DFT-PBEsol gives BiSnIn<sub>2</sub>Au<sub>2</sub> (Cm, monoclinic) a compression modulus of 63 GPa.

DFT-PBEsol gives BiInF6 (R-3) a compression modulus of 8 GPa.

PET-OMat-S+D3(BJ) (machine-learned potential) predicts that Zn<sub>3</sub>CdSe<sub>2</sub>Te<sub>2</sub> (Amm2, orthorhombic) has a compression modulus of 51 GPa.

SevenNet-0 (machine-learned potential) gives Ag8In (I4/mmm) a compression modulus of 87 GPa.

rVV10 gives Ag2TcI6 (R-3) a compression modulus of 27 GPa.

SevenNet-0 (machine-learned potential) gives NiCdPd<sub>10</sub> (C2/m, monoclinic) a compression modulus of 158 GPa.

PET-OMAD-S (machine-learned potential) gives Au2Sn2Sb (Cmc21) a compression modulus of 60 GPa.

DFT-PBEsol predicts that Zn<sub>5</sub>HgSe<sub>2</sub>Te<sub>4</sub> (P3, trigonal) has a compression modulus of 52 GPa.

PET-OMat-S (machine-learned potential) gives FeRuTiGe (F-43m, cubic) a compression modulus of 216 GPa.

PET-OMAD-S (machine-learned potential) predicts that Al<sub>2</sub>AgBa (C2/m, monoclinic) has a compression modulus of 42 GPa.

DFT-PBEsol gives Nb5Rh (P2/m) a compression modulus of 203 GPa.

PET-OMat-S+D3(BJ) (machine-learned potential) gives Zn<sub>2</sub>CdMgS<sub>4</sub> (P3m1, trigonal) a compression modulus of 66 GPa.

SOGGA11 predicts that Be<sub>2</sub>Si<sub>2</sub>AsP<sub>3</sub> (Pm, monoclinic) has a compression modulus of 95 GPa.

DFT-PBEsol predicts that ZnCa<sub>2</sub>NAs (P2<sub>1</sub>/m, monoclinic) has a compression modulus of 66 GPa.

DFT-PBEsol gives TaV2Ni6Zn3 (Cmmm) a compression modulus of 196 GPa.

DFT (r2SCAN) predicts that AgPdCaBa (C2, monoclinic) has a compression modulus of 35 GPa.

MACE-MPA-0 (machine-learned potential) gives ordered Sc<sub>2</sub>In<sub>0.5</sub>Al<sub>0.5</sub> (P-6m2, hexagonal) a compression modulus of 68 GPa.

DFT-PBEsol predicts that Sn<sub>5</sub>Se<sub>6</sub> (C2/m, monoclinic) has a compression modulus of 44 GPa.

MACE-MPA-0+D3(BJ) (machine-learned potential) gives Hf4ZrS5Se5 (Cm) a compression modulus of 36 GPa.

DFT-PBEsol predicts that InSbTe<sub>2</sub> (R3m, rhombohedral) has a compression modulus of 34 GPa.

DFT-PBEsol gives BiLa<sub>4</sub>AsSe<sub>2</sub> (P2/m, monoclinic) a compression modulus of 68 GPa.

DFT-PBEsol gives MoWZn<sub>2</sub>N<sub>4</sub> (P-6m2, hexagonal) a compression modulus of 281 GPa.

DFT (r2SCAN) gives HgNi<sub>5</sub> (Cmmm, orthorhombic) (remark: doubtful) a compression modulus of 183 GPa.

DFT-PBEsol gives Y6Ag4AlGa (I4/mmm) a compression modulus of 74 GPa.

DFT (r2SCAN) predicts that Cr<sub>3</sub>V<sub>3</sub>Ge<sub>2</sub> (R32, rhombohedral) has a compression modulus of 226 GPa.

DFT-PBEsol gives Zn4SSe2Te (Amm2) a compression modulus of 63 GPa.

PET-MAD-S 1.6 (machine-learned potential) gives ZnGePAs (Cc, monoclinic) a compression modulus of 70 GPa.

PET-OMat-S+D3(BJ) (machine-learned potential) gives PdBaS<sub>2</sub> (Cmcm, orthorhombic) a compression modulus of 46 GPa.

SevenNet-0 (machine-learned potential) gives Sr<sub>4</sub>SbAsBr<sub>2</sub> (I-4m2, tetragonal) a compression modulus of 40 GPa.

DFT (r2SCAN) gives Ag2Hg6BiSbO12 (R-3) a compression modulus of 55 GPa.

MACE-MPA-0 (machine-learned potential) predicts that Cu<sub>3</sub>AgCo<sub>3</sub> (P6<sub>3</sub>mc, hexagonal) has a compression modulus of 138 GPa.

MACE-MPA-0 (machine-learned potential) predicts that Ge3Si3N8 (P3) has a compression modulus of 186 GPa.